Computed values

elementary step SiH₄* + F* ⟶ SiH₃* + HF* on F-precovered Ir(211) at 12.8 F per nm², 1.09 nm² cell by rev-vdW-DF2 (remark: this method missed its lab check on clean surfaces' barriers; the layer rearranges into a higher form than its reference, and a lower one may exist; a pose with a barely broken bond is lower; an adsorbed state may be short-lived; it may split as it lands) => activation energy relative to the separately adsorbed reactants 0.61 eV